DFT (r2SCAN) run on orthorhombic PtNiGe₂ (Pmc2₁) finished: mean interband ε2 from 800 to 2500 nm = 34